crystal  case  theory  remark  result
the reaction EtCpH* → (EtCp)* + H* on Ni/Si-terminated NiSi(111) precovered with 1.9 (EtCp) per nm²  1.54 nm² cell, EtCpH: 1-ethylcyclopentadiene  r²SCAN+rVV10//rev-vdW-DF2  not checked against measurements  ΔE of reaction with adsorbates at infinite separation -0.59 eV
parallel bilayer of H-WTe2 on ZrS2 sliding from AbC AbA to AbC BcB stacking  anion positions in capital letters, lowest plane first, strained to remove the lattice mismatch  DFT-LDA  not checked against measurements; rough, as the gap is nearly or fully closed  change in electrostatic potential difference across the slab (vacuum above minus vacuum below) -96.7 mV; switchable P_2D (half the absolute change in vertical dipole per area) 0.428 pC/m; sliding barrier (out of AbC AbA stacking) 36.82 meV per unit cell; sliding barrier per area (out of AbC AbA stacking) 3.405 meV/Å²; sliding barrier (out of AbC BcB stacking) 8.43 meV per unit cell; peak interlayer shear stress (out of AbC AbA stacking) 741 MPa
monoclinic gallium sesquioxide  nearest-neighbor Ca_{Ga}–Mg_{Ga} pair, energetically preferred configuration in each charge state  DD-r²SCAN  the pair may not be bound; not checked against measurements  V_rel (q = -2, EF = VBM) 16.3 Å^3; relaxation volume in charge state -2 with the Fermi level at the conduction band minimum 1.9 Å^3; gradient of formation energy against tensile biaxial strain, (001) plane, charge -2, p-type limit (EF at VBM) -334 meV/%; strain sensitivity of the charged-state formation energy at the VBM, q = -2, uniaxial tensile stress along [100], signed per unit tensile strain -72 meV/%
the reaction Cu(Me-amd)* → Cu(CH3NC(CH3)NCH2)* + H* on Al-terminated θ-CuAl2(001) precovered with 2.2 Me-amd per nm²  1.83 nm² cell, Me-amd: N,N'-dimethylacetamidinate  RPBE//rev-vdW-DF2  the layer has a lower arrangement that the search missed; the surface itself rearranges; the layer rearranges into a higher form than its reference, and a lower one may exist; any barrier to entering the layer is left out  saddle-point energy with respect to the gaseous reactant -0.44 eV